Calculated properties

Calculations on La4NiPt3Zn2 in No. 8 with DFT-r2SCAN yield an enthalpy of formation of -0.85 eV/atom. With PBEsol+DMFT, we obtain for La2Co2AlSi in No. 99 a largest lasting magnetic moment of any d shell in the paramagnetic regime of 0.171 Bohr magnetons, a maximum equal-time d-shell moment of 1.411 Bohr magnetons and a QP mass enhancement of 1.189. Calculations on Mn4Rh4BiSb3 in No. 215 with PBEsol+SOC yield an electronic density of states near the Fermi level (within about 0.4 eV) of 0.643 states/eV per atom, a maximum spin magnetic moment on a single atom of 3.498 Bohr magnetons and a highest atom-resolved orbital moment mL in absolute value of 0.043 Bohr magnetons. Calculations on LiFeSn2O6 in No. 146 with G0W0+BSE (remark: not the ground state) yield an Eb (lowest direct exciton) of 1.124 eV, a lowest optically allowed excitonic transition energy of 3.655 eV and an index of refraction n at a wavelength of 589 nm accounting for electron-hole attraction of 2.097.